At the r2SCAN+rVV10 level, Hf2SiS6 (P-31m) shows a hole mass (harmonic mean over directions) of 0.788 m_e and an energy of mixing from SiS2 and HfS2 in the P-3m1 structure of 92.41 meV/atom.

At the PET-OMAD-S (machine-learned potential) level, Cs4HgP2 (cesium mercury phosphide) (R-3m) shows a volume of 42.9 Å³ per atom.